When the reaction C2H3O2* + NH3 → AcOH + NH2* at a full inhibitor layer of acetic acid (bound by AcOH + OH* → C2H3O2* + H2O; 3.4 per nm²) on a-SiO2 slab with 4.1 surface OH per nm² (supercell area of 1.45 nm²) is calculated with rev-vdW-DF2//r2SCAN+rVV10 (remark: r2SCAN+rVV10 missed its lab check on layers' densities and losses; a higher saddle may lie on the way; one patch of a glass that a learned potential made; the slab has a lower form), the activation barrier (from the adsorbed state) is 0.79 eV and the transition-state energy (relative to the separated reactants) is 0.28 eV.

When Cr (single atom) / free-standing pristine 1L 1H-MoTe2 is calculated with rev-vdW-DF2 on r2SCAN+rVV10 geometries (remark: not checked against measurements; the top is a crossing of two electronic states; assumes that the spin changes freely), the barrier to pass through the sheet from its deepest site is 2.89 eV.

When one B atom captured by the Ta monovacancy in tantalum carbide (space group Fm-3m) (B adjacent to 3 C, counting the cost of creating the vacancy, α-rhombohedral boron as B source, pure Ta as sink for the removed atom) is calculated with RPBE on rescaled r2SCAN geometries (remark: not checked against measurements), the solution energy (without zero-point energy) is 3.99 eV.

When the reaction Si-H* + aniline → Si-NHPh* + H2 on (2×1)-reconstructed Si(100) with each dimer capped by one NH2 and one H (NH2 groups all on the same side of the row) (supercell area of 1.18 nm²) is calculated with r2SCAN+rVV10, the H-H distance at the transition state (a bond that the reaction forms) is 1.20 Å, the N-Si distance at the transition state (a bond that the reaction forms) is 1.95 Å, the Si-H distance at the transition state (a bond that the reaction breaks) is 1.97 Å, the N-H distance at the transition state (a bond that the reaction breaks) is 1.17 Å and the lower bound on the transition state's imaginary frequency is 1109 cm-1.

When the gas-phase dissociative electron attachment e⁻ + SnMe3(SMe) → SnMe2(SMe) + CH3⁻ is calculated with B2GP-PLYP-D3(BJ)//ωB97X-D3(BJ) (remark: not checked against measurements), the thermochemical threshold energy at 0 K is 2.87 eV.

We ran transition-state theory on ωB97M-V//r2SCAN+rVV10 on pyridine adsorbed on a-HfO2 slab with 6.7 surface OH per nm² (surface cell area 1.19 nm², p = 10 Pa) (remark: not checked against measurements; one patch of a glass that a learned potential made) and found that its log10 of the equilibrium fractional coverage by the intact molecule, ignoring reactions (250 °C) is -0.2.

When HF2⁻-mediated Si–N bond breaking in the Si(NH2)(OH)2-N(SiH3)2 cluster model of silicon nitride in water (explicit solvation by 3 further H2O, 1 mol dm⁻³ etchant, by an associative mechanism) is calculated with LC-ωPBE-D3(BJ)/SMD//B3LYP-D4 (remark: this method missed its lab check; in ωB97M-V/SMD it lies below a neighboring minimum, so is no barrier from that side), the Gibbs energy of the third transition state relative to the separated reactants (H transfer, 25 °C) is 34.2 kJ/mol.

When the reaction Zn(CO)* + CO(g) → Zn(CO)2* at a top Zn atom (originally bonded to 4 F and 1 O) on fluorinated wurtzite ZnO(10-10), with 11.9 F per nm² (1.34 nm² cell) is calculated with HSE06-D3(BJ)//r2SCAN+rVV10 (remark: not checked against measurements; a state may be metastable; the surface is metastable, as it has a lower form), the reaction energy of the ligand's uptake is -0.34 eV.